Calculated properties

[rev-vdW-DF2] subsurface interstitial B under the N-terminated ε-TaN(10-11) surface, 1.2 B atoms/nm², most stable site 2.15 to 4.3 Å deep: z(B) − z(top atoms of clean surface) = -3.87 Å, r(B–nearest N) = 1.53 Å, r(B–nearest Ta) = 2.13 Å, Bader effective charge of B = 0.46 e